Computed values

DD-r2SCANH with spin-orbit coupling gives HgBeO2 (I-4m2) an excess of the least direct gap over the band gap by DD-r2SCANH of 0.25 eV.
DD-r2SCANH with spin-orbit coupling predicts that AgZn2AlTe4 (I-42m) has an excess of the least direct gap over the band gap by DD-r2SCANH of 0.00 eV.
DD-r2SCANH with spin-orbit coupling predicts that rutile-type ZrO2 (P4_2/mnm) has an excess of the least direct gap over the band gap by DD-r2SCANH of 0.00 eV.
DD-r2SCANH with spin-orbit coupling gives Sr3Mg4ON4 (R-3m) an excess of the least direct gap over the band gap by DD-r2SCANH of 0.09 eV.
DD-r2SCANH with spin-orbit coupling gives Cu5Sc3In2O10 (C222_1) an excess of the least direct gap over the band gap by DD-r2SCANH of 0.06 eV.
DD-r2SCANH with spin-orbit coupling predicts that ZnBeAlPN4 (I-4) has an excess of the least direct gap over the band gap by DD-r2SCANH of 0.54 eV.
DD-r2SCANH predicts that MgBeC (P4/nmm) has an excess of the least direct gap over the band gap by DD-r2SCANH of 0.38 eV.
DD-r2SCANH with spin-orbit coupling predicts that beta′-MoO3 has an excess of the least direct gap over the band gap by DD-r2SCANH of 0.00 eV.
DD-r2SCANH with spin-orbit coupling predicts that CuIn2PSe2 (I-4m2) has an excess of the least direct gap over the band gap by DD-r2SCANH of 0.00 eV.
DD-r2SCANH gives Li4Mg3O5 (R-3m) an excess of the least direct gap over the band gap by DD-r2SCANH of 0.00 eV.
DD-r2SCANH with spin-orbit coupling gives CuSi4P3 (Cm) an excess of the least direct gap over the band gap by DD-r2SCANH of 0.04 eV.
DD-r2SCANH with spin-orbit coupling gives Ba2(O2)(OH)2 (P2_1/c) an excess of the least direct gap over the band gap by DD-r2SCANH of 0.15 eV.